First-principles data

At the GGA-PBE level, Al2In5N7 (R-3m) shows a calculated smallest direct gap of 0.529 eV. At the HSEsol level, VBiPb2O6 (Amm2) shows a calculated smallest direct gap of 2.016 eV. According to HSE06@PBE, Sn2ZnCdO6 (R3) (applied [1-100]–[0001] shear of +3.38%) has a calculated smallest direct gap of 3.042 eV. At the B3LYP level, GeSc2Se2Te2 (Imm2) (uniaxial strain ε = -3.6% along [001]) shows a calculated smallest direct gap of 1.499 eV. At the HSEsol level, ordered In0.75Ga0.25Se (I422) (under an applied pressure of 0.5 GPa) shows a calculated smallest direct gap of 0.411 eV. At the r²SCAN level, BAl2N3 (I-4m2) shows a calculated smallest direct gap of 3.853 eV. At the GW (G0W0@PBE) level, KCsBrI (P4mm) ((100) biaxial strain, ε = +2%) shows a calculated smallest direct gap of 6.149 eV. According to GGA-PBE, In3B5N8 (C2) has a calculated smallest direct gap of 2.156 eV. At the HSE06@PBE level, ordered Al2S1.5Se1.5 (P2/m) (uniaxial strain ε = +1.5% along [100]) shows a calculated smallest direct gap of 1.420 eV. At the GGA-PBEsol level, zinc-blende HfC (F-43m) shows a calculated smallest direct gap of 0.209 eV. According to HSE06@PBE, ZnS (P63/mmc) (starting from the P63/mmc structure) has a calculated smallest direct gap of 2.838 eV. In the lab, ZnS (sphalerite, F-43m) shows a band gap of 3.6 eV. At the GW (G0W0@PBE) level, nantokite (CuCl) (+4.5% strain along the [110] axis, no transverse cell relaxation) shows a calculated smallest direct gap of 1.373 eV. Measurements on unstrained CuCl (sphalerite, F-43m) find a band gap of 3.4 eV (4.2 K, direct). At the PBE0@PBE level, Sn2CdO5 (Cmcm) (in the unit cell of ZnSn2O5) shows a calculated smallest direct gap of 3.088 eV. At the GGA-PBEsol level, Sn3ZrO8 (P-4m2) shows a calculated smallest direct gap of 1.934 eV. At the r²SCAN level, SiGe3 (P3m1) (-0.75% biaxial strain in the (0001) plane) shows a calculated smallest direct gap of 0.717 eV. At the GGA-PBE level, YGa3In2N6 (P3m1) shows a calculated smallest direct gap of 0.625 eV.